{"formula": "SnTlCsTe5", "sg": "I4/mcm, no. 140", "case": "temperature: 300", "xc": "Boltzmann equation in PET-MAD, on a structure that the potential relaxed and DFT didn't", "mean phonon thermal conductivity κph at 300 K from the Peierls-Boltzmann equation with a learned interatomic potential [W m-1 K-1]": 0.41, "maximum directional lattice thermal conductivity κ_lat at T = 300 K (BTE with MLIP force constants) [W m-1 K-1]": 0.61, "lowest principal lattice thermal conductivity (LTC) at 300 K from a phonon BTE calculation with a machine learning potential (MLP) [W m-1 K-1]": 0.31, "ratio of κL along the most conductive direction to that along the least conductive at 300 K (Boltzmann transport, ML interatomic potential)": 1.92, "directionally averaged lattice thermal conductivity κL of the isotopically pure crystal at 300 K from the phonon BTE with an ML potential [W m-1 K-1]": 0.41, "MLIP-BTE average phonon linewidth normalized by frequency at 300 K [%]": 6.1}
{"formula": "Tl3Hg4Tm", "sg": "Im-3m, no. 229", "xc": "r²SCAN", "density [g/cm3]": 12.65, "total DOS at the Fermi energy [per eV per atom]": 0.524}
{"formula": "ZnScLiP2", "sg": "P3m1, no. 156", "xc": "r2SCAN, of the electrons alone, at long wavelengths", "refractive index (RI)": 3.650, "optical birefringence": 0.025}
{"formula": "NaZnP", "sg": "P4/nmm", "case": "compare: structure", "xc": "LDA against the same structure", "total energy in the local density approximation minus that of the lower structure in the attempt's report [meV per atom]": 4}
{"formula": "Hf2Sc3KCs2S10", "sg": "Cm, no. 8", "xc": "HSE", "calculated Eg^dir [eV]": 2.95, "calculated band gap including spin-orbit coupling [eV]": 2.55}
{"formula": "Pb3In2Se3Cl2", "sg": "R3m", "xc": "r2SCAN+rVV10", "density [g/cm3]": 6.43, "formation energy with respect to competing phases [meV per atom]": 75, "cohesive energy Ec [eV per atom]": 3.30}
{"formula": "GaScF6", "sg": "R-3, no. 148", "xc": "HSE", "calculated Eg^dir [eV]": 9.30}
{"formula": "AgPd2Ra2", "sg": "Immm, no. 71", "xc": "GGA-PBE", "calculated band gap [eV]": 0.00}
{"formula": "TiGePo", "sg": "R-3m, no. 166", "xc": "r2SCAN+rVV10", "density [g/cm3]": 7.83, "formation energy with respect to competing phases [meV per atom]": 84, "cohesive energy Ec [eV per atom]": 4.22, "total DOS at the Fermi energy [per eV per atom]": 0.39}
{"formula": "GaNb6Te", "sg": "Pm-3, no. 200", "xc": "r²SCAN", "formation energy per atom [eV per atom]": -0.26}
{"formula": "InZnCa", "sg": "P6_3/mmc, no. 194", "xc": "r2SCAN, for the best-conducting or the mean polarisation", "energy of the first plasmon for the polarisation of highest conductivity or averaged over polarisations [eV]": 11.62}
{"formula": "PtCaP", "sg": "P6_3/mmc, no. 194", "xc": "a learned potential, harmonic, on a structure that the potential relaxed and DFT didn't", "MLIP-predicted lowest ω_opt(Γ) (< 0 if imaginary) [1/cm]": 60, "MLIP highest zone-center phonon frequency without the non-analytical correction [1/cm]": 341, "lowest vibrational wavenumber among modes that double the unit cell (machine-learned force field, negative when imaginary) [1/cm]": 41, "MLIP minimum phonon frequency ω_min (negative if imaginary, otherwise 0) [1/cm]": 0, "maximum phonon frequency (machine-learning potential) [1/cm]": 383, "mean phonon frequency ⟨ω⟩ (MLIP) [1/cm]": 179}
{"formula": "RhBiO3", "sg": "R3m, no. 160", "xc": "r²SCAN", "formation energy per atom [eV per atom]": -0.95}
{"formula": "YLaO2Se", "sg": "P3m1, no. 156", "xc": "r²SCAN", "hydrostatic piezoelectric charge coefficient [pC/N]": 0.8, "lowest principal piezoelectric d coefficient (E ∥ polar axis) [pC/N]": -0.9, "max. piezoelectric shear coefficient d_shear [pC/N]": 4.4, "maximum thickness-shear mode (TSM) coupling k² [%]": 0.6}
{"formula": "Tl4GeO4", "sg": "I-4", "xc": "evGW0", "calculated band gap [eV]": 3.51}
{"formula": "Al2ZnGeN4", "sg": "I-42m, no. 121", "xc": "r2SCAN+rVV10", "density [g/cm3]": 4.77, "formation energy with respect to competing phases [meV per atom]": 11, "cohesive energy Ec [eV per atom]": 5.08}